DFT results

Compound  Space group  System  Functional  Remark  Substitutional energy [eV]
wurtzite AlN  P63mc  Ge substituting for Al, 1 in 18  DFT (PBEsol)  doubtful: the cell isn't fully relaxed  4.8
MgZnGeO4  Imma  Au substituting for Zn, 1 in 4  SCAN  doubtful: it includes the strain energy of another functional's geometry  5.4
MgTa2O6  P42/mnm  Hf-for-Ta substitution, site fraction 1/8  DFT (PBE)  doubtful: it includes the strain energy of another functional's geometry  0.5
rock-salt TiC  Fm-3m  Mo-for-Ti substitution, site fraction 1/16  rev-vdW-DF2  doubtful: it includes the strain energy of another functional's geometry  1.2
AlB2-type MnB2  -  C-for-B substitution, site fraction 1/16  PET-OMat-S (machine-learned potential)  -  1.8
HfNb3C2N2  P-6m2  S-for-N substitution, site fraction 1/8  MACE-MPA-0 (machine-learned potential)  -  1.4
GaAl2N3  P2  S-for-N substitution (next to 2 Al and 2 Ga), site fraction 1/12  DFT-LDA  doubtful: it includes the strain energy of another functional's geometry  3.1
CdZnS2  P-4m2  Au substituting for Cd, 1 in 8  DFT (r2SCAN)  -  2.6
CuAgGa2Se4  I-4  Pb substituting for Cu, 1 in 4  MACE-MPA-0 (machine-learned potential)  -  0.6
Ca4Te3Se  Pm-3m  Sb substituting for Se, 1 in 4  DFT (PBEsol)  -  2.9
In2Ga2SSe3  P3m1  P-for-S substitution, site fraction 1/4  PBE+D3(BJ)  -  1.5
RhCo3Si4  R3  As-for-Si substitution (next to 6 Co, 1 Rh and 6 Si), site fraction 1/16  DFT (PBEsol)  doubtful: it includes the strain energy of another functional's geometry  1.4
ordered Hf0.75Ti0.25N  Pm-3m  Nb-for-Ti substitution, site fraction 1/4  DFT (PBEsol)  -  1.3
SiGe  P3m1  As substituting for Ge, 1 in 18  PET-MAD-S 1.6 (machine-learned potential)  -  0.2
orthorhombic Ca2Si  Pnma  Co substituting for Ca (4-fold site), 1 in 16  DFT (r2SCAN)  doubtful: it includes the strain energy of another functional's geometry  2.2
Mg3CTe  Pm-3m  Bi-for-Te substitution, site fraction 1/8  DFT (PBEsol)  -  1.6
Ba2CuHgS4  P4/mmm  As-for-S substitution (5-fold site), site fraction 1/16  MACE-MPA-0 (machine-learned potential)  -  1.7
ordered Mg0.5Zn0.5O  P3m1  N-for-O substitution (next to 3 Mg and 1 Zn), site fraction 1/18  DFT (PBE)  -  5.7
Si  R-3m  Sb substituting for Si, under -2.4% of biaxial strain in the (111) plane, 1 in 32  DFT (PBE)  -  1.3
B1 HfC  -  Mn-for-Hf substitution, site fraction 1/16  DFT-LDA  doubtful: it includes the strain energy of another functional's geometry  4.2
In2GaAlO6  R3  Zn substituting for Al, 1 in 4  PET-OMat-S (machine-learned potential)  -  4.7
In5AlP4As2  P3m1  Te-for-As substitution (next to 4 In), site fraction 1/8  DFT (PBEsol)  doubtful  0.6
Mo4Se4TeS3  Cm  As-for-Se substitution (site 1 of 4), site fraction 1/8  r²SCAN+rVV10  doubtful: it includes the strain energy of another functional's geometry  1.6
ordered WS0.5Se1.5  P3m1  Te-for-Se substitution (site 2 of 3), site fraction 1/12  PBE+D3(BJ)  -  0.9
HfTa2C3  Immm  B substituting for C (site 1 of 2), under -1.5% of biaxial strain in the (001) plane ({110} on the underlying cubic axes), 1 in 15  DFT-LDA  -  0.5
YRu3B2  P6/mmm  Hf substituting for Y, 1 in 6  PET-OMat-S (machine-learned potential)  -  0.1
Ge2Si  Imma  Al substituting for Ge (next to 4 Ge), 1 in 20  DFT (PBEsol)  doubtful  0.6
KLaTi2O6  Cm  Hf-for-Ti substitution (site 2 of 2), site fraction 1/6  MACE-MPA-0+D3(BJ) (machine-learned potential)  doubtful  -1.2
wurtzite MgTe  -  I-for-Te substitution, site fraction 1/18  PET-OMat-S (machine-learned potential)  -  0.6
In5N2P3  Cm  Pb substituting for In (site 4 of 5), 1 in 15  DFT (r2SCAN)  -  1.3
NaMgBO3  C2/c  Ge-for-B substitution, site fraction 1/6  PBE+D3  doubtful: it includes the strain energy of another functional's geometry  4.5
MgZn2O3  P3m1  Cu-for-Mg substitution (site 2 of 2), site fraction 1/6  PET-OMat-S (machine-learned potential)  -  4.9